Calculated properties

Within r2SCAN+rVV10, a surface Si atom (bonded to Cl and 2 Ge, and to Cl of the adsorbate; 1.1 Å below the adsorbate-free surface's top heavy atom) beside reacted Cl2 (split into 2 × Cl (on Si)) on Si$_{0.5}$Ge$_{0.5}$(100)-(2×1) with the dangling bond of every dimer atom saturated by one Cl (surface coverage 0.82 nm⁻²) (remark: one random arrangement of the alloy; other products may be lower) is found to have a Si–Cl bond length of 2.05 Å, a minimum bond distance r$_{min}$(Si–Ge) of 2.39 Å, a maximum Si–Ge bond length of 2.57 Å and a bond length between surface Si and adsorbate Cl of 2.06 Å.